Simulation summary

| compound | case | functional | orientationally averaged effective hole mass (harmonic average) [m0] |
|---|---|---|---|
| B3 MgTe | P = 4.5 GPa | MGGAC | 0.525 |